Computed values

* amorphous In-Ga-Zn oxide (In:Ga:Zn = 5:1:3), In atom (bonded to 5 O; 2.94 Å from the defect) at interstitial H (charge +1; as a hydroxyl; nearest metals In at 2.5 Å, Ga at 2.5 Å, Zn at 2.9 Å, In at 2.9 Å and In at 3.1 Å): LAK on r2SCAN geometries (remark: such values missed their lab check, which had only other elements; a learned potential made the glass; includes a lasting rearrangement of the glass) C_Q (e²qQ/h) of ¹¹⁵In -294 MHz
* amorphous oxide with a metal composition of In:Ga:Zn = 2:3:1, O atom (bonded to 2 In and 1 Ga; 2.77 Å from the defect) at an O vacancy holding one H (charge +1; as H on metal; the missing O was bonded to 2 In, 1 Ga and 1 Zn; nearest metals Ga at 2.1 Å, In at 2.2 Å, Zn at 2.3 Å, In at 2.9 Å and Ga at 3.5 Å): HSE06 on r2SCAN geometries (remark: such values missed their lab check; a learned potential made the glass) ¹⁷O quadrupole coupling C_Q (eQV_zz/h) 5.56 MHz
* gaseous Co(OOH)Cl: ωB97M-V//ωB97X-D3(BJ) lowest-energy spin multiplicity 4
* Ti_Nb in a-Ni60Nb40, site-averaged: DFT (r2SCAN) (remark: a learned potential made the glass) electrons lost by Ti according to Bader charge analysis 1.28 e, volume of the Bader basin of Ti 10.8 Å³, magnetic moment of Ti 0.1 Bohr magnetons, shortest Ti–X distance (X = any atom) 2.54 Å
* extra W atom in porous OSG (SiCOH) with CH3:Si = 2:3, charge state 0, ground-state site in each structural model, averaged over models: HSE06 on r2SCAN geometries (remark: not checked against measurements; the glass is a bond-switching model) solution energy (atomic W reference) -2.31 eV
* gas-phase reaction AlMeCl2 + HF → AlMeFCl + HCl: transition-state theory on PBE0-D3(BJ) (remark: not checked against measurements; the saddle lies below the separated products; the reactants first form a complex; the barrier from the reactants' complex may be much higher) log10(k′/s⁻¹), with k′ the pseudo-first-order rate constant at 100 Pa co-reactant and 300 °C 6.2, log10(k′/s⁻¹), with k′ the pseudo-first-order rate constant at 100 Pa co-reactant and 400 °C 5.7
* isolated slab with 6 metal-atom layers built from bulk P42/nmc Hf0.5Zr0.5O2 in the (110) orientation, hkl relative to a 3.6 Å × 3.6 Å × 5.2 Å cell, alternating Hf and Zr cation planes, each surface covered with 2 H2O per 26 Å² cell: HSE06 on r2SCAN+rVV10 geometries (remark: the same calculation in r2SCAN+rVV10 missed its lab check; the bare film is only metastable; it may have no barrier to the lower form; only metastable) E_ads per H2O on the clean slab (negative if exothermic) -1.588 eV
* initially bare tetragonal SrTiO3(001), TiO2-ended, after replacing 7.4 O per nm² by S, reaction O(surface) + H2S(g) → S(surface) + H2O(g), cell area 1.21 nm²: rev-vdW-DF2//r2SCAN+rVV10 (remark: not checked against measurements; a rebuilt layer, which a real surface needn't reach) coverage-averaged reaction energy, 0 → this coverage 0.16 eV, ΔEr averaged over the coverage interval starting at 5.0 nm⁻² and ending at this coverage 0.44 eV
* wurtzite gallium(III) nitride (P6_3mc), complex of Ga-site Al and Ga-site Ca, charge +1, spin 1, about C1 symmetry, nucleus: Ga with 4 N at 1.92 to 1.96 Å, 4.05 Å from the atom with the most spin: r2SCAN on HSE06 geometries e²qQ/h for ⁶⁹Ga 15.9 MHz, Voronoi spin population of the atom -0.007 electrons
* RhAl (Pm-3m), He trapped at a vacancy of Al: PBEsol on rescaled r2SCAN geometries (remark: not checked against measurements) log₁₀ cv for 50% He trapping at 100 °C (cv in vacancies per host atom) -50.1, log₁₀ cv for 50% He trapping at 400 °C (cv in vacancies per host atom) -27.4, log₁₀ cv for 50% He trapping at 800 °C (cv in vacancies per host atom) -16.9
* SiH2I2* → SiHI2* + H* step on Si-terminated Mo3Si(110) at a PF3 precoverage of 3.7 nm⁻², A = 1.35 nm²: rev-vdW-DF2 (remark: this method missed its lab check on clean surfaces' barriers; the layer rearranges into a higher form than its reference, and a lower one may exist; an adsorbed state may be short-lived; the saddle is mainly another motion than the bond's breaking) Ea,rev (from separately adsorbed products) 0.34 eV
* the Σ59 (553)[1-10] symmetric tilt grain boundary in fcc Cu, pulled along its normal at 0 K with the lateral lattice held, 50-site bicrystal 2.5 Å across at its narrowest with boundaries 12 Å apart, 450 eV cutoff, strain counted from the clean bicrystal's length: DFT (r2SCAN) (remark: a rearranged structure's, as it gave way in part first, so it may depend much on the loading steps) maximally elongated Cu–Cu bond length at maximum stress 3.74 Å, largest empty-sphere radius at the maximum stress, measured to nuclear centers 2.1 Å, largest shear offset between neighbouring atoms at the highest stress 0.5 Å
* the reaction Al(CH3)2ClI* → Al(CH3)2Cl* + I* on Al/Cu-terminated θ-CuAl2(101): optB88-vdW//rev-vdW-DF2 (remark: the same calculation in rev-vdW-DF2 missed its lab check) activation energy from the adsorbed reactant 0.30 eV
* third intermediate in the aqueous cleavage of the In-O bond of In(OH)2(H2O)-OSi(OH)3 (a cluster model of a silicate of In) by H2O2 (keeping its O-O bond), 3 further explicit waters, etchant at 1 mol/L, a path on which the metal first binds the new group; at this point: with the bond whole and a new group other than water on the metal: ωB97M-V/SMD//B3LYP-D4 In-O Wiberg bond order (bond to the leaving group) 0.23, IAO partial charge of the central In 1.57 e, IAO charge q(O) of the leaving atom -0.89 e
* V_Si near the nitrided SiO2/4H-SiC interface on the polar faces, 3.2 Å into 4H-SiC from interface 1, Si face (0001) of 4H-SiC against nitrided SiO2: DFT (r2SCAN) (remark: one site in one model; the defect moves or rebonds away from this site; its rebonding leaves an atom further out short of a bond; a broken-symmetry spin state; the same calculation in HSE06 missed its lab check) Et − Ev (+1/0), 4H-SiC 1.41 eV
* amorphous InZnO_x (In/Zn = 5/1), In atom (neighbours O at 2.06, 2.06 and 2.17 Å; H at 1.85 and 1.94 Å; nearest metal In at 3.25 Å; 1.75 Å from the defect) at an O vacancy holding two H (charge 0; as two H on metals; the missing O was bonded to 3 In; nearest metals In at 1.8 Å, In at 2.3 Å, In at 2.4 Å, In at 3.1 Å and In at 3.3 Å): LAK on r2SCAN geometries (remark: such values missed their lab check, which had only other elements; a learned potential made the glass) C_Q (e²qQ/h) of ¹¹⁵In 179 MHz, asymmetry ηQ of the quadrupole coupling tensor 0.60